α-cristobalite SiO2(101) with 4.9 single silanols per nm², band of the wag of CH2 bonded to two C (mixed with the bend of CH bonded to two C and Ru; the higher in wavenumber of 2 such; one mode per cell) at the reacting site after the step Ru(chd)(CO)3 → Ru(chd)(CO)2* + CO (chd = 1,3-cyclohexadiene), 1.6 nm² cell by PBEsol (remark: not checked against measurements; the product may have lower forms) => infrared intensity per cell for polarization perpendicular to the surface 0.0 km/mol
β-Si3N4(0001) with surface densities of 6.0 nm⁻² for NH2 and 6.0 nm⁻² for NH, band of the Si-N stretch of NH2 bonded to Hf and Si (the higher in wavenumber of 2 such; 3 modes per cell) at the reacting site after the step N-H* + HfBr4 → N-HfBr3* + HBr, A_cell = 1.5 nm² by r2SCAN+rVV10 (remark: not checked against measurements; the product may have lower forms) => infrared intensity per cell for polarization perpendicular to the surface 120 km/mol